Computed values

HfNb2S6 [P-31m] by DFT-LDA -> E_form -1.53 eV/atom
Pb6SnS7 [R-3m] by PET-MAD-S 1.6 (machine-learned potential) -> E_form -0.67 eV/atom